{"compound": "RbKCaSnO4", "space_group": "P2/m", "system": "under biaxial strain of +1.5% in the (001) plane", "method": "PBEsol+D3", "average volume per atom [Å^3/atom]": 15}
{"compound": "Sr2Au2Zn3Si3", "space_group": "C2", "method": "optPBE-vdW", "electronic density of states near the Fermi level (within about 0.4 eV) [states/eV per atom]": 0.368}
{"compound": "Ba2SrAs2", "space_group": "P-3m1", "system": "+0.75% biaxial strain in the (0001) plane", "method": "M06", "computed bandgap [eV]": 1.6}
{"compound": "HfCr5Ga2", "space_group": "P-4m2", "method": "vdW-DF-cx", "electronic density of states near the Fermi level (within about 0.2 eV) [states/eV per atom]": 0.870}
{"compound": "Be2Zn2TeSe3", "space_group": "Pm", "system": "under biaxial strain of +1% in the (100) plane", "method": "PBEsol", "average volume per atom [Å^3/atom]": 21}
{"compound": "ZnSb2S", "space_group": "R3m", "method": "HSE06+D3(BJ)", "computed minimum vertical band gap [eV]": 1.350, "orientationally averaged effective hole mass (harmonic average) [m0]": 0.234}
{"compound": "Mn2FeCo3Si6", "space_group": "C2/m", "method": "PBEsol+DMFT", "largest lasting magnetic moment of any d shell in the paramagnetic regime [μB]": 0.239, "largest instantaneous d-electron local moment [μB]": 1.719, "ratio of the quasiparticle effective mass to the band mass": 1.298}
{"compound": "Y2Cu3Ga", "space_group": "Cm", "method": "PBEsol", "intrinsic resistivity at 300 K [μΩ-cm]": 49}